Simulation summary

| Formula | Space group | Case | Functional | Remark | Result |
|---|---|---|---|---|---|
| zinc-blende GaAs | - | As interstitial, total magnetic moment 0 μB for q = +1 and 1 μB for q = 0, metastable configuration at q = +1 | DD-r2SCAN | - | trap level Et − Ev (+1/0) 0.30 eV; trap depth Ec − Et (+1/0) 1.04 eV |
| antipolar orthorhombic (Pbca) HfO2 with In on 6.25% of the cation sites and compensating vacancies on 1.56% of the O sites | - | clamped to the polar phase's (111) plane at +2% biaxial strain, in its own lowest orientation, one quasi-random Hf30In2O63 cell | PBEsol | not checked against measurements | shortest axis of the pseudocubic unit cell 5.062 angstrom; intermediate edge length of the pseudocubic cell 5.082 angstrom; largest pseudocubic lattice parameter 5.266 angstrom |
| gas-phase reaction Rh2Cl2(PF3)4 → Rh2Cl2(PF3)3 + PF3 | - | - | PBE0-D3(BJ) | not checked against measurements | entropy change on reaction at a temperature of 298 K and a pressure of 1 bar 198 J/(mol K) |
| Ti/Rh(111) (single adatom, B step, triangular microfacet) | - | - | PBEsol | the same calculation in r2SCAN+rVV10 missed its lab check on barriers | activation energy for adatom hopping on the upper terrace 0.296 eV; barrier to adatom hopping along the ascending step edge, on the lower terrace side 0.156 eV; Ea for step descent by hopping (initial state at the upper step edge) 0.802 eV; ΔEES for the hopping mechanism, ETS(descent) − ETS(terrace) 0.649 eV; interlayer diffusion barrier by the exchange (push-out) mechanism, from the upper step edge 0.297 eV; Ehrlich–Schwoebel barrier for exchange (step-descent saddle energy minus terrace saddle energy) 0.143 eV |
| first transition state in the aqueous cleavage of the Ge-Si bond of Ge(OH)3-SiH3 (a cluster model of SiGe) by F⁻ with NH4⁺ | - | 3 further explicit waters, etchant at 1 mol/L, its parts already together, associative path; at this point: Ge-F forms | B3LYP-D4/C-PCM | - | Ge–Si distance to the leaving group 2.379 angstrom; imaginary frequency magnitude 51 cm⁻¹; forming Ge–F bond distance 2.521 angstrom; angle between the incoming and leaving groups at the reaction center 75 degrees |
| clean Ir(111) | - | ordered monolayer of the carboxylic acid C9H18O2 (R-COOH → RCOO* + ½ H2, R = octyl), grafting density 5.24 molecules/nm², 1 per simulation cell | optB88-vdW on rev-vdW-DF2 geometries | this kind of calculation missed its lab check; such changes were mostly too negative; noisy by about 0.05 eV | work function change upon coating -2.22 eV |
| Al | Fm-3m | Co diffusing by the vacancy mechanism, Al-site substitutional–vacancy pair, vacancy also on the Al site | optB86b-vdW on r2SCAN geometries | not checked against measurements | migration energy for three-dimensional diffusion 1.33 eV; highest saddle-point energy for solute jumps, relative to the most stable solute–vacancy pair 1.33 eV; solute–vacancy binding energy (positive = attractive) -0.01 eV |
| Nb ad-cluster of 4 atoms on Mo(110) | - | adsorption only, no surface reaction | PBEsol | the same calculation in r2SCAN+rVV10 missed its lab check | flat-lying to heaped or upright conversion energy 2.72 eV |
| amorphous phase of In-Ga-Zn-O with 1:3:6 cation stoichiometry | - | O atom (bonded to 2 Ga and 2 Zn at 1.90 to 2.32 Å), defect-free, melt-quenched sample 8 | r2SCAN | such values missed their lab check; a learned potential made the glass | nuclear quadrupole coupling constant C_Q of ¹⁷O -3.93 MHz; asymmetry parameter η of the electric field gradient tensor 0.65 |
| H interstitial defect in the vicinity of the orthorhombic HfO2(100)/a-SiO2 interface | - | 1.0 Å deep in the amorphous SiO2 measured from interface #2, number of bonds: 1 to O for charge +1 e, 1 to Hf and 1 to Si for charge -1 e | HSE06 | one site in one model; the H stays a proton, with its electrons on the stack's own atoms | net magnetic moment (spin only) in charge state 0 1 μ_B; d_min of the H atom (bond to O, q = 0) 1.003 angstrom; partial charge of the hydrogen atom from intrinsic atomic orbitals, charge state 0 0.38 e; peak single-atom spin from Hirshfeld population analysis, on Hf, in the 0 charge state 0.37 μ_B |
| the aqueous cleavage of the Ti-O bond of TiF3-OTi(OH)3 (a cluster model of TiO2) by water | - | 3 further explicit waters, in pure water, hydrolysis | PBE0-D3(BJ)/SMD//B3LYP-D4 | this method missed its lab check; includes the metal's uptake of water; the metal may hold too few waters; forms with a further bridge, which can be much lower, were left out | ΔG of the reactant complex vs. separated reactants (25 °C) -28.5 kJ mol⁻¹; relative Gibbs free energy of the Ti–O cleavage TS at 25 °C (separated reactants = 0) 17.7 kJ mol⁻¹; product-complex free energy at 25 °C, referenced to the free reactants -1.4 kJ mol⁻¹ |
| amorphous phase of In-Ga-Zn-O with 3:2:1 cation stoichiometry | - | In atom (bonded to 6 O; 3.42 Å from the defect) at an O vacancy holding two H (charge 0; as two H on metals; the missing O was bonded to 2 In and 2 Ga; nearest metals Ga at 1.6 Å, Ga at 1.9 Å, In at 2.9 Å, In at 3.4 Å and In at 3.5 Å) | LAK on r2SCAN geometries | such values missed their lab check, which had only other elements; a learned potential made the glass; includes a lasting rearrangement of the glass | QCC C_Q for In-115 -158 MHz |
| Sn(NMe2)4 adsorbed on bare rutile TiO2(110) | - | coverage 0.87 per nm², reacted: split into SnC6H18N3 (on O and Ti) and C2H6N (on Ti), 1 Sn-N bond opened | HSE06-D3//r2SCAN+rVV10 | not checked against measurements; depends on the slab's thickness; other products may be lower | reactive adsorption energy from the gas (negative if exothermic) -3.48 eV |
| zirconium interstitial in amorphous W50Si20N30 | - | geometry-optimized from the largest cavities, site average | r2SCAN | not checked against measurements; a learned potential made the glass; the glass settled further at some sites | E_sol vs. bulk Zr -1.21 eV |
| MgO | Fm-3m | Fe migration by the interstitial mechanism, path: the lowest for long-range travel, charge 0 | r2SCAN | a rival form or path lies close; the supercell may bias an open shell's anisotropy; not checked against measurements | lowest principal value of the elastic dipole difference, saddle point minus orientation-averaged ground state (positive = expansive) -4.6 eV; intermediate principal value of the saddle-point elastic dipole tensor relative to the orientation-averaged ground state (positive = expansive) -1.4 eV; highest principal value of the activation elastic dipole tensor (saddle point minus orientation-averaged ground state, positive for expansion) 2.7 eV |
| acid dissociation [Y(NO3)(H2O)7]²⁺ ⇌ [Y(NO3)(OH)(H2O)5]⁺ + H2O + H⁺ in water | - | ligand, in any protonation state: nitrate | ωB97M-V/SMD//B3LYP-D4 with no outer waters and a literature proton hydration energy | this method missed its lab check; the method's mean absolute error on like measurements is 4.1 log units | acidity constant pK_a at 25 °C 5.2; standard reaction Gibbs energy at 25 °C 29.6 kJ mol⁻¹ |
| the reaction SiH4* → SiH3* + H* on Si-terminated PtSi(011) (axes b < a < c) precovered with 17.7 Pt per nm² | - | 1.58 nm² cell | harmonic transition-state theory on RPBE//rev-vdW-DF2 | an adsorbed state may be short-lived; it may split as it lands; the saddle has no imaginary mode on a rigid slab; the reactant is unbound in this method, so this means little | lg(k_fwd/s⁻¹) at 200 °C 10.5; lg(k_fwd/s⁻¹) at 300 °C 10.7; lg(k_fwd/s⁻¹) at 400 °C 10.8 |
| second transition state in the aqueous oxidation of the Si-Si bond of SiH(OH)2-SiH3 (a cluster model of silicon) by H2O2 with NH3 | - | 3 further explicit waters, etchant at 1 mol/L, its parts already together, multistep oxidation; at this point: Si-O forms, Si-Si breaks, O-O breaks and 2 H transfers | B3LYP-D4/C-PCM | - | silicon–silicon separation along the bond to the leaving group 2.474 angstrom; imaginary frequency magnitude 305 cm⁻¹ |
| perovskite BaTiO3 with 1 Bi and 1 Na both substituting for Ba per 8 formula units | - | lowest-energy configuration found, zero stress, space group P4mm, pseudocubic axes with a ≤ b ≤ c | LDA | not checked against measurements; functionals give different space groups; the cell is polar, so this may be a frozen ferroelectric's response; includes local shifts around the defects | ionic polarization calculated from formal charges 30.0 μC cm⁻² |
| amorphous phase of In-Ga-Zn-O with 3:1:2 cation stoichiometry | - | Zn atom (neighbours O at 1.95, 2.02, 2.03 and 2.04 Å; nearest metal Zn at 3.08 Å; 2.2 Å from the defect) at an O vacancy (charge +2; the missing O was bonded to 2 In and 1 Zn; nearest metals Zn at 2.2 Å, In at 2.6 Å, In at 2.6 Å, Zn at 2.9 Å and In at 3.1 Å) | LAK on r2SCAN geometries | such values missed their lab check; a learned potential made the glass | zinc-67 quadrupolar coupling C_Q 14.4 MHz; asymmetry parameter η of the electric field gradient tensor 0.24 |
| ordered Hf0.5Zr0.5O2 | Pc | La dopant on a Zr site adjacent to a C dopant on an O site, polar orthorhombic phase, Hf and Zr in alternate (001) planes, charge 0, spin 1/2, on the O site with 1 Hf and 2 Zr at a mean 2.11 Å, about C1 symmetry, nucleus: O with 2 Hf at 2.15 to 2.18 Å and 2 Zr at 2.15 to 2.36 Å, 2.55 Å from the atom with the most spin | r2SCAN on HSE06 geometries | - | integrated spin magnetization in the atom's Voronoi volume 0.035 electrons |
| clean Cu(111) | - | Cl atom (in BCl2; bonded to B, and to Cu of the surface) of the adsorbed product of the step BCl3 → BCl2* + Cl*, adsorbate coverage of 1.14 per nm² | RPBE ΔSCF on r2SCAN+rVV10 geometries | not checked against measurements; the product may have lower forms | Cl 2p3/2 BE shift (after adding the work function of the surface without adsorbates, reference: Cl attached to B in BCl3 vapor) -3.06 eV |
| the gas-phase ligand exchange Mo(CH2CHCH2)4 + AlCl3 → Mo(CH2CHCH2)3Cl + Al(CH2CHCH2)Cl2 | - | - | ωB97X-D3(BJ) | - | S(products) − S(reactants) at 298 K and 1 bar 69.5 J/(mol K); ΔZPE of reaction -11.0 kJ mol⁻¹ |
| OH/H-terminated Si(100)-(2×1) (one of each per dimer, all OH on the same side of the dimer row) | - | surface Si atom (bonded to O and 2 Si, and to Br of the adsorbate; 1.5 Å below the adsorbate-free surface's top heavy atom) beside reacted Br2 (split into 2 × Br (on Si)), adsorbate coverage of 0.85 per nm² | r2SCAN+rVV10 | the surface is metastable, as it has a lower form; other products may be lower | Si–O bond length 1.65 angstrom; length of the shortest silicon–silicon bond 2.33 angstrom; maximum bond distance r_max(Si–Si) 2.35 angstrom; Si–Br bond length to the adsorbate 2.25 angstrom |
| RuSi | Pm-3m | Pd diffusing by the vacancy mechanism, Si-substitutional, in a pair with V_Si, rich limits at Δμi = 0 or zero vacancy formation energy, whichever is reached first, without other compounds | r2SCAN | this method missed its lab check; may not be converged with the cell's size; diffusion in real samples may be far faster | Ru-rich activation energy for diffusion via equilibrium vacancies 3.34 eV; Si-rich activation energy for diffusion via equilibrium vacancies 3.61 eV |
| RuO2 | P4_2/mnm | B bound to the O vacancy, B with 4 O nearest neighbours, energy includes creating the O vacancy, μ(B) from α-rhombohedral B, μ(O) from pure O | RPBE on rescaled r2SCAN geometries | not checked against measurements; run without spin, though r2SCAN would give the crystal moments | solution energy without ZPE correction 1.39 eV |
| a single W adatom on Ta(110) with Bi in a quarter of its top layer | - | - | RPBE | not checked against measurements; the adatom is metastable, as it's lower once it enters or rearranges the surface; it may sink or react before it hops; probably depends on the cell's size; the added element's arrangement is assumed | lowest hopping diffusion barrier 0.849 eV; exchange-mechanism migration barrier of the adatom at the surface 0.267 eV |
| 4H-SiC | - | missing Si atom adjacent to a vanadium dopant on a Si site, ground-state structure at each charge state q | HSE06 | the spin is unsure; not checked against measurements | min eig(Pij), elastic dipole tensor, q = -3, EF − E_VBM = 0 (positive for expansion) 6.7 eV; intermediate principal value of the force dipole tensor (elastic dipole, positive for dilation of the crystal) in the -3 charge state, EF at the valence band top 10.7 eV; largest elastic dipole eigenvalue at charge -3, Fermi energy at the valence-band maximum (positive if the lattice expands) 13.7 eV |
| reaction Al(CH3CH(CH2)CH3)3* → Al(CH3CH(CH2)CH3)2* + CH3CH(CH2)CH3* on Al-terminated RuAl(100) precovered with 1.9 tmm per nm² | - | 1.61 nm² cell, tmm: trimethylenemethane | harmonic transition-state theory on rev-vdW-DF2 | this method missed its lab check on clean surfaces' barriers; any barrier to entering the layer is left out; may be too fast, as any rise to the separated fragments isn't counted | log10 of the reactive sticking coefficient at 300 °C, neglecting site blocking by the layer -5.7 |
| clean monoclinic ZrO2(-111) slab | - | F atom (bonded to S, and to Zr of the surface) of intact adsorbed SF6, adsorbate coverage of 0.75 per nm² | HSE06 ΔSCF on r2SCAN+rVV10 geometries | not checked against measurements; less sure, as electrons probably drifted into a level that the hole pulls down | F 1s XPS chemical shift referenced to the F atom bonded to S in the free SF6 molecule -0.73 eV |
| bare HfO2(-111) (monoclinic) | - | reaction AlMe2* → AlMe* + Me* (further dissociation; following AlMe3 → AlMe2* + Me*; the grafted Al is bonded to two O of the surface), periodic cell with a 1.31 nm² cross section | HSE06-D3(BJ)//r2SCAN+rVV10 | - | calculated initial band gap Eg of the thin slab with its surface states 4.17 eV; top of the slab's occupied states referenced to vacuum before the step -6.59 eV; energy of the slab's lowest unoccupied state relative to the vacuum level before reaction -2.42 eV; calculated thin-slab band gap with surface states for the activated complex 4.32 eV; calculated thin-slab Eg including surface states in the adsorbed-product state 4.32 eV |
| wurtzite ZnO with Hf on 2.08% of the cation sites and compensating vacancies on 2.08% of the cation sites | - | stress-free, one quasi-random Zn46HfO48 cell, uniform polarization reversal through the layered hexagonal structure | r2SCAN | the same calculation in r2SCAN+rVV10 missed its lab check; real films switch at far lower fields | intrinsic Ec from the steepest slope of the path (forward) 13.7 MV/cm; intrinsic coercive field from the maximum slope of the switching path, backward 13.8 MV/cm |